DFT results

compound, symmetry, case, theory, remark, result
pyrochlore Y2Ti2O7, #227, holes, r²SCAN with spin–orbit coupling, -, highest power factor normalised by the relaxation time at 300 K 37 ×10¹⁰ W/(m K² s); highest power factor normalised by the relaxation time at 600 K 56 ×10¹⁰ W/(m K² s); highest power factor normalised by the relaxation time at 900 K 55 ×10¹⁰ W/(m K² s)
tetragonal IrTaO4, #109, -, r2SCAN, signs depend on the cell's orientation, second-harmonic generation coefficient d31 -34.2 pm/V; second-harmonic generation coefficient d33 -14.1 pm/V